When the reaction MoO2Cl2 → MoO2Cl2* (between the inhibitors) at a full inhibitor layer of pyridine (bound by pyridine → C5H4N* + ½ H2; 4.7 per nm²), less one molecule per cell, on bare W(110) (1.48 nm² cell) is calculated with optB88-vdW//r2SCAN+rVV10 (remark: not checked against measurements; the inhibitors move aside, over an unknown barrier; the top may be a constrained point on the way into the layer), the ΔETS (vs. separated reactants) is -1.29 eV and the reaction barrier from the adsorbed state is 0.76 eV.
We ran ωB97M-V//r2SCAN+rVV10 on the reaction Hf-O-H* + ZrCl4 → Hf-O-ZrCl3* + HCl (next cycle's ligand exchange; following O-H* + HfCl4 → O-HfCl3* + HCl and then O-HfCl3* + H2O → O-HfCl2(OH)* + HCl and then O-HfCl2(OH)* + H2O → O-HfCl(OH)2* + HCl and then O-HfCl(OH)2* + H2O → O-Hf(OH)3* + HCl; the grafted Hf is bonded to one O and one OH of the surface) on α-cristobalite SiO2(101) with 4.9 Q3 silanols (single Si-OH) per nm² (surface supercell of 1.63 nm²) (remark: r2SCAN+rVV10 missed its lab check on barriers; a lower path may exist) and found that its relative energy of the transition state (zero = separated reactants) is -0.82 eV and its reverse barrier from the adsorbed products is 0.08 eV.
When the reaction C2H2(g) → C2H2* (addition to dangling bonds; one C atom bonds to each site) at two neighbouring top atoms (bare C and bare C) on otherwise H-covered diamond(111) (0.88 nm² cell) is calculated with ωB97M-V//r2SCAN+rVV10 (remark: r2SCAN+rVV10 missed its lab check on barriers; a spin crossing wasn't calculated; a structure isn't fully relaxed; its electronic state is in doubt), the relative energy of the transition state (zero = separated reactants) is -0.11 eV.
We ran r2SCAN+rVV10 on the reaction HfI4 → HfI3* + I* at a full inhibitor layer of butanethiol (bound by BuSH → C4H9S* + ½ H2; 6.1 per nm²) on bare Cu(111) (1.48 nm² cell) (remark: not checked against measurements; a higher saddle may lie on the way; an inhibitor lifts off the surface, over an unknown barrier; an unconfirmed saddle; includes a rearrangement of the surface; the inhibitors move aside, over an unknown barrier) and found that its ΔETS (vs. separated reactants) is 1.58 eV, its reaction barrier from the adsorbed state is 1.97 eV and its shift of the transition-state energy by the inhibitor, inhibited less uninhibited surface, each at its best site is 4.21 eV.
When the reaction NH2* + pyrrole → NC4H4* + NH3 on amorphous Si3N4 with 4.3 NH2 and 4.3 NH per nm² (1.16 nm² cell) is calculated with ωB97M-V//r2SCAN+rVV10 with a CCSD(T) cluster correction (remark: r2SCAN+rVV10 missed its lab check on barriers; its edge-sharing tetrahedra may be unusually reactive; one patch of a glass that a learned potential made; the slab has a lower form), the ΔETS (vs. separated reactants) is 0.81 eV.
We ran rev-vdW-DF2//r2SCAN+rVV10 on the reaction [C4H9S]* + Mo(NtBu)2(NMe2)2 → NMe2* + [C4H9S]Mo(NtBu)2(NMe2) (Mo(NtBu)2(NMe2)2 = bis(tert-butylimido)bis(dimethylamido)molybdenum) at a full inhibitor layer of butanethiol (bound by BuSH → C4H9S* + ½ H2; 5.6 per nm²), less one molecule per cell, on clean TiN(100) surface (supercell area of 1.78 nm²) (remark: not checked against measurements; from a constrained structure, not a true saddle; the reference layer relaxed to a lower form) and found that its ΔETS (vs. separated reactants) is 5.64 eV.
When the reaction O-H* + HfCp2Cl2 → O-Hf(C5H5)Cl2* + CpH (HfCp2Cl2 = dichlorobis(cyclopentadienyl)hafnium) at a full inhibitor layer of acetylacetone (enol) (bound by Hacac + OH* → C5H7O2* + H2O; 3.3 per nm²), less one molecule per cell, on amorphous HfO2 with 6.7 OH per nm² (1.19 nm² cell) is calculated with HSE06-D3(BJ)//r2SCAN+rVV10 (remark: not checked against measurements; from a constrained structure, not a true saddle; one patch of a glass that a learned potential made), the ΔETS (vs. separated reactants) is 1.86 eV, the reaction barrier from the adsorbed state is 2.63 eV and the shift of the transition-state energy by the inhibitor, inhibited less uninhibited surface, each at its best site is 2.70 eV.
We ran rev-vdW-DF2//r2SCAN+rVV10 on the reaction Ru(tmm)(CO)3 → Ru(tmm)(CO)2* + CO* (Ru(tmm)(CO)3 = tricarbonyl(trimethylenemethane)ruthenium) at a full inhibitor layer of butylamine (bound by BuNH2 → C4H10N* + ½ H2; 2.5 per nm²), less one molecule per cell, on pristine Ru(0001) (supercell area of 1.57 nm²) (remark: not checked against measurements) and found that its ΔETS (vs. separated reactants) is -3.27 eV, its reaction barrier from the adsorbed state is 0.12 eV, its shift of the transition-state energy by the inhibitor, inhibited less uninhibited surface, each at its best site is 0.07 eV and its energy change of reaction from isolated reactants to adsorbed products is -3.56 eV.